DFT results

BaNi2S4 [P21/m], electrons | HSE06 with spin–orbit coupling | peak τ-scaled power factor σS²/τ at 300 K: 6.8 ×10¹⁰ W/(m K² s) | peak τ-scaled power factor σS²/τ at 600 K: 17 ×10¹⁰ W/(m K² s) | peak τ-scaled power factor σS²/τ at 900 K: 26 ×10¹⁰ W/(m K² s)
InGeSbO6 [P42nm], at 300 K | DFT (r2SCAN) | κ_L along a in a single 100 nm grain: 11 W m⁻¹ K⁻¹ | lattice thermal conductivity along the b axis within a single 100 nm grain: 11 W m⁻¹ K⁻¹ | lattice thermal conductivity along the c axis within a single 100 nm grain: 10 W m⁻¹ K⁻¹
aluminum molybdate (Al2Mo3O12) [Pbcn], holes in the valence band | r²SCAN with spin–orbit coupling | S at carrier concentration 1e+18 cm⁻³ and T = 300 K: 674 uV/K | S at carrier concentration 1e+19 cm⁻³ and T = 300 K: 476 uV/K | S at carrier concentration 1e+20 cm⁻³ and T = 300 K: 283 uV/K | S at carrier concentration 1e+21 cm⁻³ and T = 300 K: 111 uV/K
lutetium (Lu) [P63/mmc] | DFT (r2SCAN) | average on-site force constant of Lu: 80 N/m
LaInWO6 [P-31c], n-type carriers | r²SCAN with spin–orbit coupling | S at carrier concentration 1e+18 cm⁻³ and T = 300 K: -495 uV/K | S at carrier concentration 1e+19 cm⁻³ and T = 300 K: -300 uV/K | S at carrier concentration 1e+20 cm⁻³ and T = 300 K: -127 uV/K | S at carrier concentration 1e+21 cm⁻³ and T = 300 K: -51 uV/K
Ba2V(BO3)2 [C2/m], 600 K | r²SCAN+U | cubic anharmonic force as a percentage of the harmonic force at classical thermal displacements: 20 | percent of heat-carrying phonon scattering due to four-phonon processes: 29 | wave-like tunneling share of κ_L in percent: 27
La4Al2O9 [P21/c], 300 K | DFT (r2SCAN) | frequency at which the normalised accumulated lattice thermal conductivity for 100 nm crystallites reaches 50%: 51 cm⁻¹ | frequency at which the normalised accumulated lattice thermal conductivity for 100 nm crystallites reaches 90%: 241 cm⁻¹
MnInAlS4 [I-4] | hybrid DFT (HSE06) | electronic contribution to the dielectric constant: 4.88 | RI: 2.21 | n_max − n_min: 0.021 | sub-bandgap reflectance: 0.142 | electronic polarizability: 21.9 Å³ per formula unit